- La1 P1 S2 Y2 (P1, #1): N12 density of states within about 0.4 eV of the Fermi energy 0.450 states/eV per atom
- Ga1 Lu1 O1 Y6 (F-43m, #216): MS1 density of states within about 0.4 eV of the Fermi energy 0.914 states/eV per atom, energy of mixing ΔE<sub>mix</sub> (reference states: Y<sub>6</sub>Ga<sub>2</sub>O and Y<sub>6</sub>Lu<sub>2</sub>O, both in space group Fm-3m) 26.96 meV per atom
- Zr3IrN (Cmcm), neutral N vacancy, 30-atom cell: DFT-r2SCAN density of states within about 0.4 eV of the Fermi energy 0.620 states/eV per atom
- In6 La5 Y1 (Immm, #71): r²SCAN+D3(BJ)+SOC density of states within about 0.4 eV of the Fermi energy 0.616 states/eV per atom